Simulation summary

crystal  space group  method  remark  energy of mixing from PdSe2 and PdS2 in the Pa-3 structure [meV/atom]
PdSeS  P2_13, #198  WC  doubtful: it includes the strain energy of another functional's geometry  24.29
Pd4SeS7  R3, #146  PET-OMat-S (machine-learned potential)  doubtful: the cell and its end members may not have kept one structure  8.210